Simulation summary

When Na2Si3O7 in C2/c is calculated with HSE, the calculated band gap is 6.82 eV.